Crystal & Space group & Case & Functional & Remark & Result \\
\hline
monoclinic ZrO2 & - & silicon-on-zirconium substitution adjacent to a magnesium-on-zirconium substitution & PBE0 & some electrons of Mg_Zr–Si_Zr(-3) may be the host's own & binding energy (positive if they attract) (Mg_Zr(-2) + Si_Zr(-1) → Mg_Zr–Si_Zr(-3)) 0.26 eV \\
ordered Hf0.5Zr0.5O2 & Pc & aluminum-on-zirconium substitution adjacent to an aluminum-on-hafnium substitution, alloy in an ordered configuration & r2SCAN & - & binding energy (positive if they attract) (Al_Hf(-1) + Al_Zr(-1) → Al_Hf–Al_Zr(-2)) 0.18 eV \\
monoclinic HfO2 & - & yttrium-on-hafnium substitution adjacent to a lutetium-on-hafnium substitution & HSE06 & - & binding energy (positive if they attract) (Fermi level at mid-gap) -0.19 eV; binding energy (positive if they attract) (Fermi level at the conduction band's bottom) -0.19 eV; binding energy (positive if they attract) (between neutral defects) 1.09 eV \\
sapphire (Al2O3) & - & nitrogen-on-oxygen substitution adjacent to a carbon-on-aluminum substitution & r2SCAN & the host may rearrange around C_Al(-2) & binding energy (positive if they attract) (C_Al(-2) + N_O(-1) → C_Al–N_O(-3)) 0.98 eV \\
α-quartz SiO2 & P3221 & Ge on Si's site next to N on O's site & PBE0 & - & binding energy (positive if they attract) (Ge_Si(0) + N_O(0) → Ge_Si–N_O(0)) 0.31 eV \\
monoclinic Ga2O3 & - & hydrogen interstitial adjacent to a lithium-on-gallium substitution & HSE06 & - & binding energy (positive if they attract) (Li_Ga(0) + H_i(+1) → Li_Ga–H_i(+1)) 0.84 eV; binding energy (positive if they attract) (Li_Ga(-1) + H_i(+1) → Li_Ga–H_i(0)) 1.14 eV; binding energy (positive if they attract) (Li_Ga(-2) + H_i(+1) → Li_Ga–H_i(-1)) 1.42 eV \\
4H-SiC & - & interstitial carbon adjacent to a chlorine-on-carbon substitution & HSE06 & Cl_C–C_i(0) has rearranged away from the named sites & binding energy (positive if they attract) (between neutral defects) 3.95 eV \\